First-principles data

Co₃Ni₃GeSi₅ in Pmm2, -1% (001) biaxial strain / PBEsol+DMFT / max. long-lived d moment (PM state): 0.296 Bohr magnetons / instantaneous d-shell moment (maximum over sites): 1.352 Bohr magnetons / mass enhancement m*/m: 1.547
Rh₄NiAg₅ in P3m1 / hybrid DFT (HSE06) (remark: doubtful) / magnetic moment per atom: 0.28 μB/atom
Ag2HgSiS3Se in Cm / hybrid DFT (HSE06) / calculated energy gap: 1.41 eV
trirutile-type nickel tantalate / PBEsol+SOC / magnetic moment per atom: 0.22 μB/atom
Co₄PdCu in P6̄ / DFT (PBEsol) / volume per atom: 11.3 Å3/atom
Ti₃ZrBi₂P₂ in P3m1, in the unit cell of Hf₃ZrBi₂P₂ / DFT (r2SCAN) / mean NN distance: 2.662 Å / average nearest-neighbor distance at the 3-coordinate Ti site: 2.528 Å
Cr2Ir in Fd-3m, -0.5% biaxial strain in the (001) plane / hybrid DFT (HSE06) / average DOS within approximately ±0.2 eV of the Fermi level: 0.470 states/eV per atom / E_strained − E_unstrained: 0.946 meV atom⁻¹ / mean in-plane stress (negative in compression): -2.643 GPa
TiMoReSe₆ in Cm, -3.6% (010) biaxial strain / hybrid DFT (HSE06) / calculated energy gap: 0.00 eV
CsAl₅S₈ in C2/m / MACE-MPA-0 (machine-learned potential) / lowest zone-centre optic mode frequency (negative when imaginary): 30.80 cm⁻¹
RuCu₄Ag₄ in I4/mmm / PBEsol+DMFT / calculated energy gap: 0.00 eV
2H-vanadium disulfide / OFR2 / average DOS within approximately ±0.2 eV of the Fermi level: 0.258 states/eV per atom / spin polarisation near the Fermi level: -53.55 % / largest atomic spin magnetic moment: 0.894 Bohr magnetons
LiBSe₂ in I4̄2d / rSCAN / volume per atom: 17.7 Å3/atom
W6PtRh in P4/mmm, -2% uniaxial strain along [001] / DFT (PBEsol) / volume per atom: 15.2 Å3/atom
Pd₃S in Cmcm, +2% (010) biaxial strain / hybrid DFT (HSE06) / calculated energy gap: 0.00 eV
WCu₃ in Pmmn, in the unit cell of TiCu₃ / BEEF-vdW / 589 nm reflectivity: 57.74 % / index of refraction n for 589 nm light: 3.438 / k (589 nm): 3.584 / index of refraction n for 193 nm light: 1.503 / k (193 nm): 2.092
HoGa2 in Fd-3m / MACE-MPA-0 (machine-learned potential) / isotropic aggregate VP: 3.745 km s⁻¹ / speed of sound (shear waves, polycrystal): 2.186 km s⁻¹ / Debye temperature ΘD from the average sound velocity: 268.1 K
ZnPbP₂ in Aem2 / hybrid DFT (HSE06) / calculated Eg (direct): 0.352 eV
ordered InSe₀.₅S₀.₅ in P2₁/m / rev-vdW-DF2 (remark: without LO-TO splitting) / highest optical phonon frequency at Γ: 274 cm⁻¹
V₉Cr₄ in R3̄m / DFT (PBEsol) / formation energy per atom: 0.24 eV atom⁻¹
molybdenum trisulfide in Pnma / r²SCAN+rVV10 / largest S–ligand distance in the first coordination shell: 2.543 Å
UPt₂Sn in P6₃/mmc, +2.4% biaxial (0001) strain at constant perpendicular cell length / DFT (PBEsol) / magnetic moment per atom: 0.39 μB/atom
TaNb₂Co₈Al in R3m / MACE-MPA-0 (machine-learned potential) / isotropic shear modulus μ (Hill approximation): 70.46 GPa / aggregate Young's modulus Y (VRH): 191.0 GPa / C11: 324.7 GPa / C12: 177.0 GPa / C13: 166.9 GPa / C33: 316.0 GPa
CrV₂CN₂ in Fmmm, +1% biaxial (001) strain at constant perpendicular cell length / BEEF-vdW / calculated energy gap: 0.00 eV
TaCo in Pmma / DFT (PBEsol) / average DOS within approximately ±0.4 eV of the Fermi level: 1.064 states/eV per atom
Ag₂AlGaSe₄ in I4̄, -1.6% (001) biaxial strain / DFT (r2SCAN) / electron band mass: 0.13 m0
Cs₄RbAuO₂Se in P4/mmm / WC (remark: doubtful: it includes the strain energy of another functional's geometry) / formation energy per atom: -1.04 eV atom⁻¹
PtNiF₂ in R3̄m, +1.2% (0001) biaxial strain / rev-vdW-DF2 / volume per atom: 14.5 Å3/atom
Y3MnO in P4/mbm / PBEsol+DMFT / max. long-lived d moment (PM state): 3.544 Bohr magnetons / instantaneous d-shell moment (maximum over sites): 3.684 Bohr magnetons
LaTaN₂O in Fmmm, initial structure: Fmmm / hybrid DFT (HSE06) / calculated energy gap: 1.60 eV; vs measured: LaTaN2O (perovskite): optical gap = 2.0 eV (powder, from absorption onset wavelength, diffuse reflectance)
W4Ta3Mo9 in Pm-3m, +1.6% biaxial strain in the (110) plane / DFT (r2SCAN) / volume per atom: 16.4 Å3/atom
Zr₃Ti₃GaBi₂ in P6̄2m, +1.6% (0001) biaxial strain / DFT (r2SCAN) / average DOS within approximately ±0.2 eV of the Fermi level: 0.332 states/eV per atom / E_strained − E_unstrained: 6.324 meV atom⁻¹ / mean in-plane stress (negative in compression): 3.162 GPa
Mg₂Y₆N in Fm3̄m, -1.6% (001) biaxial strain / r²SCAN+SOC / volume per atom: 26.3 Å3/atom